Sc6GaAs2S3 (C2/m) by r2SCAN → unscreened plasma energy of free electrons 3.29 eV, least unscreened plasma energy over polarisations 3.15 eV, lowest plasmon 18.03 eV, sunlight absorbed by an opaque piece 56 %, daylight through a 10 nm film 41 %, width of hyperbolic range 0.00 eV